With B3LYP-D4/C-PCM, we obtain for the first intermediate species in the splitting of the Si–Ge linkage of SiHF2–GeH3 (a molecular cluster model of SiGe) by HF attack in water (3 further explicit waters, etchant at 1 mol/L, associative path; at this point: adduct) a Si–Ge_LG distance (LG: leaving group) of 2.397 angstrom.

With r²SCAN, we obtain for Cr substituting for Hf (Cr_Hf) in monoclinic hafnia (space group P21/c) an unpaired electron number in the q = +2 state of 0.0, an unpaired electron number in the q = +1 state of 1, an unpaired electron number in the q = 0 state of 2, an unpaired electron number in the q = -1 state of 3, an unpaired electron number in the q = -2 state of 4 and a μ_Cr in the PAW sphere at defect charge state q = +1 of 1.15 μ_B.

Calculations on gaseous GeMe3(NSi2H6) (name: (disilylamino)trimethylgermane) with binary-encounter-Bethe (BEB) theory on Hartree-Fock orbitals with an ωB97M-V threshold (remark: not checked against measurements) yield a peak electron-impact total ionization cross section (TICS) of 21.7 Å² and an electron energy at the ionization cross section maximum of 69 eV.

Calculations on Ti-doped polar orthorhombic ZrO2 (Pca2₁) with Ti on 6.25% of cation sites ((111) film at +3% biaxial strain, one quasi-random Zr30Ti2O64 cell, uniform polarization reversal through the tetragonal structure) with r²SCAN+rVV10 (remark: the polar phase is strongly distorted) yield a V/N_cation at the transition state of 34.59 Å3 and a calculated bandgap (at the transition state) of 3.4 eV.

Calculations on one impact of a neutral 25 eV Ar atom on bare Cu(111) (incident along the normal, on a line that passes 0.71 Å from Cu at the top and 1.90 Å from Cu at the top, slab at 0 K) with r²SCAN molecular dynamics (remark: one trajectory, not a mean) yield a maximum depth d_max of Ar below the topmost host atom (negative above it) of -0.90 angstrom, a distance of closest approach between the projectile and any Cu atom of 1.45 angstrom and a maximum E_recoil over all Cu atoms of the slab of 12.65 eV.

With transition-state theory on rev-vdW-DF2//r²SCAN+rVV10, we obtain for the reaction Ru(tmm)(CO)3 → Ru(tmm)(CO)2* + CO* (Ru(tmm)(CO)3 = tricarbonyl(trimethylenemethane)ruthenium) at a full inhibitor layer of thiophene (bound by thiophene → C4H4S*; 2.5 per nm²), less one molecule per cell, on bare (0001) face of ruthenium (1.57 nm² cell, gas at 10 Pa) (remark: not checked against measurements; from a constrained structure, not a true saddle; the inhibitors move aside, over an unknown barrier; the top may be a constrained point on the way into the layer; with estimated vibrations) a common logarithm of the net per-site reaction rate in s⁻¹ at 150 °C, competition from other reactions ignored of -0.3, a common logarithm of the net per-site reaction rate in s⁻¹ at 250 °C, competition from other reactions ignored of -0.4 and a common logarithm of the net per-site reaction rate in s⁻¹ at 350 °C, competition from other reactions ignored of -0.4.

With binary-encounter-Bethe (BEB) theory on Hartree-Fock orbitals with an ωB97M-V threshold, we obtain for gaseous InCl2(NMe3) (name: dichloro(trimethylamine)indium) (remark: not checked against measurements) an ionization rate constant Kiz for Maxwellian electrons at Te = 2 eV of 6e-16 m³/s, an ionization rate constant Kiz for Maxwellian electrons at Te = 3 eV of 4.3e-15 m³/s, an ionization rate constant Kiz for Maxwellian electrons at Te = 5 eV of 2.7e-14 m³/s and an ionization rate constant Kiz for Maxwellian electrons at Te = 10 eV of 1.4e-13 m³/s.

With r²SCAN, we obtain for an H atom (neighbours Zn at 1.58 Å (which has 3 O), Ga at 1.99 Å (4 O); nearest O at 2.45 and 2.46 Å) at an O vacancy holding one H (charge -1; as H on metal; the missing O was bonded to 1 Ga and 3 Zn; nearest metals Zn at 2.0 Å, Ga at 2.0 Å, In at 2.1 Å, Zn at 2.8 Å and Ga at 2.9 Å) in amorphous phase of InGaZnO4 (3 K/ps quench) (remark: such values missed their lab check, which had only other elements; a learned potential made the glass; metals trap two of the electrons, and in HSE06 such forms are almost never as stable as charge +1) a ²H quadrupole coupling constant C_Q of 0.056 MHz and a ηQ of 0.41.